DFT results

SiN(C(CH3)(NCH(CH3)2))(CH(CH3)2) adsorbed on Cu(111) by rev-vdW-DF2 → smallest bond length between N of the adsorbate and Cu of the surface 2.10 angstrom, smallest bond length between Si of the adsorbate and Cu of the surface 2.21 angstrom, longest C–C bond in the adsorbed species 1.53 angstrom, maximum C–N bond distance in the adsorbate 1.49 angstrom, d(N–Si) in the adsorbate 1.77 angstrom